Calculated properties

| compound | space group | system | theory | remark | ¹³C Fermi contact term a [MHz] | anisotropic ¹³C HFC A_aniso (A∥ = A_iso + 2A_aniso) [MHz] | spin-up minus spin-down electron count in the atom's Voronoi cell [electrons] |
|---|---|---|---|---|---|---|---|
| C | Fd-3m | vacancy paired with H at an interstitial site (V(C)–Hᵢ), charge -2, spin 1/2, about Cs symmetry, nucleus: C with 4 C at 1.54 to 1.56 Å, 2.45 Å from the atom with the most spin, mean of 2 alike | PBEsol on HSE06 geometries | - | 23.9 | 2.98 | 0.025 |
| 4H-SiC | P6₃mc | C self-interstitial paired with N at an interstitial site (Cᵢ–Nᵢ), 4H polytype, charge 0, spin 1/2, about C1 symmetry, nucleus: C with 4 Si at 1.82 to 1.91 Å, 2.83 Å from the atom with the most spin | DD-PBE0 on HSE06 geometries | this charge is never the stable one | 33.8 | 3.71 | 0.036 |
| beta-Si₃N₄ | P6₃/m | C on the N site paired with C on the Si site (C(N)–C(Si)), charge 0, spin 1/2, on the N site with 3 Si at a mean 1.73 Å, about Cs symmetry, nucleus: C with 3 N at 1.53 to 1.54 Å and 1 C at 1.55 Å, part of the defect, 1.55 Å from the atom with the most spin | PBEsol on HSE06 geometries | - | -25.5 | 0.61 | 0.000 |